First-principles data

r2SCAN, harmonic gives Pb2Nd2O7 (Fd-3m) (element: Nd) a one-dimensional root-mean-square displacement of neodymium at 298 K from r2SCAN of 0.072 Å.